{"formula": "Ge", "case": "hydrogen interstitial defect (H_{i}), experimental lattice constants, q = -1", "xc": "DFT-r2SCAN", "net Bader charge of one germanium atom located 1.7 Å from the centre of the defect [e]": 0.27, "mean Bader charge on 3 Ge atoms at 2.6 Å from the defect centre [e]": 0.04, "mean Bader charge on 3 Ge atoms at 2.8 Å from the defect centre [e]": 0.00, "mean Bader charge on 3 Ge atoms at 3.0 Å from the defect centre [e]": 0.01, "net Bader charge of one germanium atom located 4.4 Å from the centre of the defect [e]": -0.01, "mean Bader charge on 4 Ge atoms at 4.6 Å from the defect centre [e]": 0.00}